Computed values

Crystal & Symmetry & Case & Method & Remark & Result \\
\hline
SrCo$_2$Ga$_2$ & Fddd & - & PBEsol & - & formation energy from the elements -0.23 eV per atom \\
hexagonal SrNiO$_3$ & P6$_3$/mmc & uniaxially strained by -3% along [1$\bar{1}$00] & PBEsol & doubtful & hole effective mass m$_h$* harmonically averaged over directions 3.466 m₀ \\
CS$_2$ & R$\bar{3}$c & - & rev-vdW-DF2 & - & V/N 25.6 A^3/atom \\
Hf2Ta3Si4 & P21/c & - & HSE12+SOC & - & average DOS within approximately ±0.4 eV of the Fermi level 0.256 states/eV per atom \\